First-principles data

Compound  Space group  Case  Functional  Density of states within about 0.4 eV of the Fermi level [states/eV per atom]
La₂Pt₄Al₃Si  P4̄m2  Pt-site Pd (site 1 of 3), 1 in 16  HSEsol  0.470